First-principles data

| crystal | case | method | remark | layer-projected weight of the conduction band minimum (CBM) on layer 5 from the bottom [%] | layer-projected weight of the conduction band minimum (CBM) on layer 6 from the bottom [%] |
|---|---|---|---|---|---|
| 6L WSe2 (AbA/BcB/CaC/AbA/CaC/AbA) | sites lettered from the bottom, anions in capitals | r²SCAN+rVV10 | not checked against measurements | 7 | 2 |
| 6L WS2 (AbA/BcB/CaC/AbA/CaC/BcB) | sites lettered from the bottom, anions in capitals | rev-vdW-DF2 with spin-orbit coupling | not checked against measurements | 5 | 3 |